r2SCAN+U gives triclinic FeSn(BO<sub>3</sub>)<sub>2</sub> (space group #2) an effective electron mass at 19° to the b* axis of 0.52 m0, an electron m* at 11° relative to the a axis of 0.54 m0 and an electron effective mass perpendicular to the ab plane of 1.1 m0.